[r2SCAN+rVV10] clean Cu(111), reaction Zr(NMe2)4 → Zr(NMe2)3* + NMe2* (Zr(NMe2)4 = tetrakis(dimethylamido)zirconium) at a full inhibitor layer of acetylacetone (enol) (bound by Hacac → C5H7O2* + ½ H2; 2.7 per nm²), less one molecule per cell,, 1.48 nm² cell (remark: the inhibitors move aside, over an unknown barrier): Bader atomic charge of the Zr atom taking part in the reaction, at the transition state = 2.23 e, Bader atomic charge of the N atom taking part in the reaction, at the transition state = -1.15 e
[r2SCAN+rVV10] hydroxylated monoclinic ZrO2(-111), with 4.5 bridging OH per nm², reaction MoCl5 → MoCl4* + Cl* at a full inhibitor layer of (dimethylamino)trimethylsilane (bound by SiMe3(NMe2) + H* → SiC3H9* + C2H7N; 3.0 per nm²), less one molecule per cell,, 1.33 nm² cell: Bader atomic charge of the Zr atom taking part in the reaction, at the transition state = 2.67 e, Bader atomic charge of the O atom taking part in the reaction, at the transition state = -1.02 e, Bader atomic charge of the Mo atom taking part in the reaction, at the transition state = 2.21 e, Bader atomic charge of the Cl atom taking part in the reaction, at the transition state = -0.68 e
[r2SCAN+rVV10] β-Si3N4(0001) with 6.0 × 10¹⁴ NH2/cm² and 6.0 × 10¹⁴ NH/cm², etch step (*N)2(*NH)Zr(NH2) + HCl(g) → (*N)2(*NH)ZrCl + NH3(g) (HCl replacing NH2; Zr in place of the reacting Si atom; the site also has a dative bond to *NH), 1.50 nm² cell (remark: the saddle covers only a later part of the step; the saddle may be that of another motion; charges from the smooth valence density): atoms-in-molecules charge on the reacting zirconium atom in the transition structure = 2.40 e, atoms-in-molecules charge on the reacting nitrogen atom in the transition structure = -1.33 e, atoms-in-molecules charge on the reacting chlorine atom in the transition structure = -0.76 e, atoms-in-molecules charge on the reacting hydrogen atom in the transition structure = 0.41 e
[r2SCAN+rVV10] clean (100) surface of ZrN, etch step *NH + HBr(g) → Br (on 1 Zr) + *NH-H (HBr splitting its H-Br bond; once the site has reacted with 1 HBr), 1.36 nm² cell: qTS(Zr) of the reacting atom (Bader) = 1.98 e, qTS(N) of the reacting atom (Bader) = -1.73 e, qTS(Br) of the reacting atom (Bader) = -0.36 e, qTS(H) of the reacting atom (Bader) = 0.20 e